{"formula": "Bi4O4IBr3", "sg": "Pm", "xc": "SevenNet-0 (machine-learned potential)", "formation energy [eV/atom]": -1.1}
{"formula": "CdHg2ZnS4", "sg": "Cm", "case": "(010) surface, 6.2 Å film", "xc": "PBE", "mean distance to the nearest neighbour [Å]": 2.421, "distance between the film's outermost nuclei [Å]": 4.560, "shortest distance between two atoms [Å]": 2.283}